Computed values

| Formula | Space group | Functional | E$_{f}$ [eV atom⁻¹] |
|---|---|---|---|
| C$_{14}$H$_{17}$N$_{5}$ | P$\bar{1}$, no. 2 | r²SCAN+rVV10 | -0.06 |
| Sc$_{6}$NiS$_{4}$ | Cmcm, no. 63 | r2SCAN | -1.63 |
| Zn$_{8}$Pd$_{4}$Y | I4/mmm, no. 139 | r2SCAN | -0.47 |
| Na2NdBiS4 | P2/m | r2SCAN | -1.48 |
| Ca$_{2}$KCs$_{3}$F$_{9}$ | P$\bar{3}$m1, no. 164 | r2SCAN | -3.23 |
| GaCo$_{2}$Zr$_{5}$ | I4/mcm, no. 140 | r2SCAN | -0.26 |
| CaSiP$_{2}$O$_{8}$ | P$\bar{3}$, no. 147 | r2SCAN | -2.75 |
| Ru$_{2}$CoHfC | P4/mmm, no. 123 | r2SCAN | -0.30 |